Simulation summary

rock-salt strontium selenide (Fm-3m)
functional: GGA-PBEsol
density: 4.665 g/cm³
mean distance to the nearest neighbour: 3.095 Å
lattice constant a: 6.190 Å
mean distance from the Sr site to its 6 nearest neighbours: 3.095 Å
measured: density = 4.54 g/cm³, a = 6.23 Å (cF8)

fcc lanthanum (Fm-3m), +1% biaxial strain in the (001) plane
functional: GGA-PBE
resistivity times mean free path, ρλ (in the basal plane): 8.064 10⁻¹⁶ Ω m²
resistivity times mean free path, ρλ (along c): 8.010 10⁻¹⁶ Ω m²
mean in-plane stress, positive in tension: 0.362 GPa